crystal, symmetry, system, method, d_min(S-Cu) [Å], off-center displacement of S [Å]
Cu, Fm-3m, "substitutional Mo-S pair (both on Cu sites), 108-site supercell, 3.92 Å apart, on lattice sites 3.57 Å apart, sharing no host neighbours", DFT (r2SCAN), 2.40, 0.29